parallel-plate capacitor of wurtzite-type Al0.67Sc0.33N(0001) with both V(001) plates grounded, 8 cation planes thick, ordered alloy with zigzag chains of the rarer cation, bcc V strained to fit the film, single domain
functional: PBEsol on r2SCAN+rVV10 geometries
remark: not checked against measurements; the electrode is strained by up to 5.4%; an interface reacted; a band edge is near the Fermi level in r2SCAN+rVV10, so carriers may spill into the film
electric field in the film perpendicular to the interfaces (positive in the polarisation direction): -4.2 MV/cm

parallel-plate capacitor of wurtzite-type GaN(0001) with both Pt(111) plates grounded, t_FE = 8 cation layers, Pt (FCC) strained to match the FE, single domain, abrupt metal/FE interfaces
functional: r2SCAN+rVV10
remark: not checked against measurements
electric field in the film perpendicular to the interfaces (positive in the polarisation direction): 0.6 MV/cm

tetragonal BaTiO3(001) film (space group P4mm) between two short-circuited VO2-terminated SrVO3(001) electrodes, thickness 17 cation planes, terminated by BaO, SrVO3 in the cubic perovskite structure strained to match the ferroelectric, abrupt junctions, single-domain state
functional: r2SCAN+rVV10
remark: not checked against measurements; carriers spilled into the film in r2SCAN+rVV10, so barriers and fields reflect a pinned band edge, not the interface
electric field in the film perpendicular to the interfaces (positive in the polarisation direction): -1.9 MV/cm

Au(001)/P4mm-BaTiO3(001)/Au(001) junction in short circuit, 16 cation layers, TiO2-terminated bottom and BaO-terminated top, fcc Au strained to match the film, abrupt interfaces, single domain, polarization up after spontaneous reversal from down
functional: RPBE on r2SCAN+rVV10 geometries
remark: not checked against measurements; sensitive to the k-mesh; a band edge is near the Fermi level in r2SCAN+rVV10, so carriers may spill into the film
electric field in the film perpendicular to the interfaces (positive in the polarisation direction): 0.4 MV/cm

Pt(001)/P4mm-KNbO3(001)/Pt(001) junction in short circuit, 17 cation planes thick, ending in NbO2, fcc Pt strained to fit the film, abrupt single-domain model
functional: RPBE on r2SCAN+rVV10 geometries
remark: not checked against measurements; sensitive to the k-mesh; carriers spilled into the film in r2SCAN+rVV10, so barriers and fields reflect a pinned band edge, not the interface
electric field in the film perpendicular to the interfaces (positive in the polarisation direction): -1.4 MV/cm

a shorted capacitor of polar (Pca21) Hf0.5Zr0.5O2 (001) between W(110) electrodes, 8 cation planes thick, ordered alloy, bcc W strained to fit the film, abrupt single-domain model, polarization counted from cubic fluorite, with Ta in place of all the outermost cations and 1/2 O added for each outermost cation at its top interface, polarized away from the top interface
functional: LDA on r2SCAN+rVV10 geometries
remark: not checked against measurements
electric field in the film perpendicular to the interfaces (positive in the polarisation direction): -0.1 MV/cm

MFM capacitor at V = 0 (film: Pca21 ZrO2 (001), both electrodes: MoN (0001) with Mo termination), thickness 8 cation planes, NiAs-structured MoN strained in plane to the ferroelectric, atomically sharp interfaces, monodomain, polarization with respect to the cubic fluorite phase
functional: PBEsol on r2SCAN+rVV10 geometries
remark: not checked against measurements; the electrode is strained by up to 7.6%
electric field in the film perpendicular to the interfaces (positive in the polarisation direction): 3.8 MV/cm

Pt(001)/P4mm-BaTiO3(001)/Pt(001) junction in short circuit, 9 cation planes thick, ending in TiO2, fcc Pt strained to fit the film, abrupt single-domain model, polarity named as it started
functional: LDA on r2SCAN+rVV10 geometries
remark: not checked against measurements; the film is so thin that its interfaces distort its middle; the film lost most of its polarization as it relaxed; carriers spilled into the film in r2SCAN+rVV10, so barriers and fields reflect a pinned band edge, not the interface
electric field in the film perpendicular to the interfaces (positive in the polarisation direction): -0.3 MV/cm

Ir(001)/P4mm-BaTiO3(001)/Ir(001) junction in short circuit, 17 cation planes thick, ending in TiO2, fcc Ir strained to fit the film, abrupt single-domain model
functional: r2SCAN+rVV10
remark: not checked against measurements; carriers spilled into the film in r2SCAN+rVV10, so barriers and fields reflect a pinned band edge, not the interface
electric field in the film perpendicular to the interfaces (positive in the polarisation direction): -2.2 MV/cm

wurtzite Al0.67Sc0.33N(0001) film sandwiched between Al-terminated CoAl(001) electrodes under short-circuit conditions, thickness 8 cation layers, zigzag-chain ordering of the minority cation, CoAl in the CsCl structure strained to the film's in-plane lattice, single domain, abrupt interfaces
functional: RPBE on r2SCAN+rVV10 geometries
remark: not checked against measurements; sensitive to spin
electric field in the film perpendicular to the interfaces (positive in the polarisation direction): 4.7 MV/cm

Pt(001)/P4mm-PbTiO3(001)/Pt(001) junction in short circuit, 17 cation planes thick, ending in TiO2, fcc Pt strained to fit the film, abrupt single-domain model, with Hf in place of all the outermost cations at its top interface, polarized toward the top interface
functional: RPBE on r2SCAN+rVV10 geometries
remark: not checked against measurements
electric field in the film perpendicular to the interfaces (positive in the polarisation direction): 1.6 MV/cm

MFM capacitor at V = 0 (film: Pca21 Hf0.5Zr0.5O2 (001), both electrodes: WN (0001) with N termination), t_FE = 8 cation layers, ordered alloy, WN (NiAs type) strained to match the FE, single domain, abrupt electrode/FE interfaces, P = 0 for cubic fluorite
functional: self-consistent HSE06 on r2SCAN+rVV10 geometries
remark: not checked against measurements; the electrode is strained by up to 7.2%; the relaxation didn't fully converge; an electrode reconstructed; a hybrid is unreliable in the metal
electric field in the film perpendicular to the interfaces (positive in the polarisation direction): 9.9 MV/cm

a shorted capacitor of tetragonal (P4mm) PbTiO3 (001) between Ir(001) electrodes, 17 cation planes thick, ending in TiO2, fcc Ir strained to fit the film, abrupt single-domain model
functional: PBEsol on r2SCAN+rVV10 geometries
remark: not checked against measurements; carriers spilled into the film in r2SCAN+rVV10, so barriers and fields reflect a pinned band edge, not the interface
electric field in the film perpendicular to the interfaces (positive in the polarisation direction): -2.2 MV/cm

a shorted capacitor of tetragonal (P4mm) BaTiO3 (001) between MoO2-ended SrMoO3(001) electrodes, 17 cation planes thick, ending in BaO, cubic perovskite SrMoO3 strained to fit the film, abrupt single-domain model
functional: TASK on r2SCAN+rVV10 geometries
remark: not checked against measurements; carriers spilled into the film in r2SCAN+rVV10, so barriers and fields reflect a pinned band edge, not the interface
electric field in the film perpendicular to the interfaces (positive in the polarisation direction): -2.0 MV/cm

zero-bias MIM junction of FE HfO2(001) (Pca2_1) with W(110) on both sides, 6 cation layers thick, bcc W strained to match the film, single domain with abrupt interfaces, polarization relative to cubic fluorite
functional: PBEsol on r2SCAN+rVV10 geometries
remark: not checked against measurements; the film is so thin that its interfaces distort its middle
electric field in the film perpendicular to the interfaces (positive in the polarisation direction): 1.9 MV/cm

zero-bias MIM junction of FE ZrO2(001) (Pca2_1) with Re(0001) on both sides, t = 8 cation layers, hcp Re strained to film, monodomain, abrupt interfaces, P = 0 for cubic fluorite
functional: r2SCAN+rVV10
remark: not checked against measurements; the electrode is strained by up to 6.0%
electric field in the film perpendicular to the interfaces (positive in the polarisation direction): 3.4 MV/cm

short-circuited TiB2(0001)/GaN(0001)/TiB2(0001) capacitor with a wurtzite film and B-terminated electrodes, single-domain film of 8 cation layers, abrupt interfaces, AlB2-type TiB2 coherently strained to the film
functional: r2SCAN+rVV10
remark: not checked against measurements; the electrode is strained by up to 5.2%; carriers spilled into the film in r2SCAN+rVV10, so barriers and fields reflect a pinned band edge, not the interface
electric field in the film perpendicular to the interfaces (positive in the polarisation direction): 7.9 MV/cm

zero-bias MIM junction of FE Hf0.5Zr0.5O2(001) (Pca2_1) with Mo(110) on both sides, 8 cation planes thick, ordered alloy, bcc Mo strained to fit the film, abrupt single-domain model, polarization counted from cubic fluorite, with 1/2 O added and 1/2 H added for each outermost cation at its top interface, polarized away from the top interface
functional: TASK on r2SCAN+rVV10 geometries
remark: not checked against measurements
electric field in the film perpendicular to the interfaces (positive in the polarisation direction): -2.6 MV/cm

zero-bias MIM junction of FE Hf0.5Zr0.5O2(111) (Pca2_1) with Ru(0001) on both sides, 6 cation planes thick, ordered alloy, hcp Ru strained to fit the film, abrupt single-domain model, polarization counted from cubic fluorite, with Ta in place of all the outermost cations and 1/2 O added for each outermost cation at its top interface, polarized toward the top interface
functional: TASK on r2SCAN+rVV10 geometries
remark: not checked against measurements; the film became distorted at an interface
electric field in the film perpendicular to the interfaces (positive in the polarisation direction): -3.7 MV/cm

Al(001)/P4mm-KNbO3(001)/Al(001) junction in short circuit, 17 cation planes thick, ending in KO, fcc Al strained to fit the film, abrupt single-domain model
functional: LDA on r2SCAN+rVV10 geometries
remark: not checked against measurements; an electrode reconstructed; sensitive to the k-mesh; carriers spilled into the film in r2SCAN+rVV10, so barriers and fields reflect a pinned band edge, not the interface
electric field in the film perpendicular to the interfaces (positive in the polarisation direction): -0.7 MV/cm

wurtzite Al0.67Sc0.33N(0001) film sandwiched between Ir-terminated IrAl(001) electrodes under short-circuit conditions, thickness 8 cation layers, zigzag-chain ordering of the minority cation, IrAl in the CsCl structure strained to the film's in-plane lattice, single domain, abrupt interfaces
functional: TASK on r2SCAN+rVV10 geometries
remark: not checked against measurements; the electrode is strained by up to 5.7%
electric field in the film perpendicular to the interfaces (positive in the polarisation direction): -2.9 MV/cm

a shorted capacitor of wurtzite Al0.67Sc0.33N (0001) between SrO-ended SrNbO3(001) electrodes, 8 cation planes thick, ordered alloy with zigzag chains of the rarer cation, cubic perovskite SrNbO3 strained to fit the film, abrupt single-domain model
functional: LDA on r2SCAN+rVV10 geometries
remark: not checked against measurements; an electrode reconstructed; carriers spilled into the film in r2SCAN+rVV10, so barriers and fields reflect a pinned band edge, not the interface
electric field in the film perpendicular to the interfaces (positive in the polarisation direction): -12.4 MV/cm

MFM capacitor at V = 0 (film: Pca21 ZrO2 (001), both electrodes: WN (0001) with W termination), thickness 8 cation planes, NiAs-structured WN strained in plane to the ferroelectric, atomically sharp interfaces, monodomain, polarization with respect to the cubic fluorite phase
functional: PBEsol in Quantum ESPRESSO on r2SCAN+rVV10 geometries
remark: not checked against measurements; the electrode is strained by up to 6.8%
electric field in the film perpendicular to the interfaces (positive in the polarisation direction): -0.1 MV/cm

MFM capacitor at V = 0 (film: Pca21 ZrO2 (001), both electrodes: RuO2 (100) with O termination), 8 cation planes thick, rutile RuO2 strained to fit the film, abrupt single-domain model, polarization counted from cubic fluorite, polarity named as it started
functional: RPBE on r2SCAN+rVV10 geometries
remark: not checked against measurements; the film's middle turned into the tetragonal phase; an electrode reconstructed; sensitive to spin
electric field in the film perpendicular to the interfaces (positive in the polarisation direction): 0.4 MV/cm

zero-bias MIM junction of FE ZrO2(001) (Pca2_1) with Ti(0001) on both sides, t = 8 cation layers, hcp Ti strained to film, monodomain, abrupt interfaces, P = 0 for cubic fluorite
functional: LDA on r2SCAN+rVV10 geometries
remark: not checked against measurements; the film became distorted at an interface
electric field in the film perpendicular to the interfaces (positive in the polarisation direction): -0.3 MV/cm

short-circuited ZrB2(0001)/AlN(0001)/ZrB2(0001) capacitor with a wurtzite film and B-terminated electrodes, single-domain film of 8 cation layers, abrupt interfaces, AlB2-type ZrB2 coherently strained to the film
functional: LDA on r2SCAN+rVV10 geometries
remark: not checked against measurements
electric field in the film perpendicular to the interfaces (positive in the polarisation direction): 7.4 MV/cm

parallel-plate capacitor of wurtzite-type Al0.67Sc0.33N(0001) with both Al(111) plates grounded, 8 cation planes thick, ordered alloy with zigzag chains of the rarer cation, fcc Al strained to fit the film, abrupt single-domain model, with 1/3 O added for each outermost cation at its top interface, polarized toward the top interface
functional: PBEsol on r2SCAN+rVV10 geometries
remark: not checked against measurements; an electrode reconstructed
electric field in the film perpendicular to the interfaces (positive in the polarisation direction): -0.6 MV/cm

MFM capacitor at 0 V (ferroelectric: Pca21 ZrO2 (001), both electrodes: Si-terminated NiSi2 (001)), film thickness 8 cation planes, fluorite-structured NiSi2 strained in-plane to match the film, atomically sharp interfaces, single-domain state, P measured from cubic fluorite
functional: RPBE on r2SCAN+rVV10 geometries
remark: not checked against measurements; the electrode is strained by up to 5.8%; an electrode reconstructed
electric field in the film perpendicular to the interfaces (positive in the polarisation direction): -0.5 MV/cm

tetragonal PbTiO3(001) film (space group P4mm) between two short-circuited RuO2-terminated SrRuO3(001) electrodes, thickness 17 cation planes, terminated by PbO, SrRuO3 in the cubic perovskite structure strained to match the ferroelectric, abrupt junctions, single-domain state
functional: RPBE on r2SCAN+rVV10 geometries
remark: not checked against measurements; a band edge is near the Fermi level in r2SCAN+rVV10, so carriers may spill into the film
electric field in the film perpendicular to the interfaces (positive in the polarisation direction): -3.7 MV/cm

short-circuited Rh(001)/Hf0.5Zr0.5O2(001)/Rh(001) capacitor with the film in the ferroelectric Pca2_1 phase, 8 cation layers, ordered cation arrangement, fcc rhodium pseudomorphic to the film, single ferroelectric domain, abrupt junctions, P relative to centrosymmetric cubic fluorite
functional: PBEsol on r2SCAN+rVV10 geometries
remark: not checked against measurements; the electrode is strained by up to 6.2%; an electrode reconstructed
electric field in the film perpendicular to the interfaces (positive in the polarisation direction): 2.1 MV/cm

wurtzite Al0.75Y0.25N(0001) film sandwiched between N-terminated TaN(111) electrodes under short-circuit conditions, film thickness 8 cation planes, less abundant cation ordered in zigzag chains, rock-salt-structured TaN strained in-plane to match the film, atomically sharp interfaces, single-domain state
functional: LDA on r2SCAN+rVV10 geometries
remark: not checked against measurements; the electrode is strained by up to 7.8%; an electrode reconstructed
electric field in the film perpendicular to the interfaces (positive in the polarisation direction): 1.5 MV/cm

wurtzite Al0.67Sc0.33N(0001) film sandwiched between Ti-terminated TiN(111) electrodes under short-circuit conditions, 8 cation planes thick, ordered alloy with zigzag chains of the rarer cation, rock-salt TiN strained to fit the film, abrupt single-domain model, with 1 N added for each outermost cation at its top interface, polarized away from the top interface
functional: LDA on r2SCAN+rVV10 geometries
remark: not checked against measurements; the electrode is strained by up to 5.6%; an electrode reconstructed
electric field in the film perpendicular to the interfaces (positive in the polarisation direction): -2.8 MV/cm